An In atom (neighbours O at 2.12, 2.13, 2.14, 2.17 and 2.20 Å; nearest metal In at 3.23 Å; 3.73 Å from the defect) at an O vacancy (charge +1; the missing O was bonded to 2 Ga and 1 Zn; nearest metals Ga at 1.8 Å, Zn at 2.1 Å, Ga at 2.5 Å, In at 3.4 Å and In at 3.7 Å) in low-density non-crystalline InGaZnO₄ (mass density 5.24 g/cm³) was studied in r2SCAN (remark: a learned potential made the glass; this form is never the stable one in HSE06), where its Ns↑ − Ns↓ in the atom's PAW sphere equals 0.002 electrons, its p-orbital spin population in the atom's PAW sphere equals 0.000 electrons and its d contribution to the atomic spin moment inside the PAW sphere equals 0.000 electrons.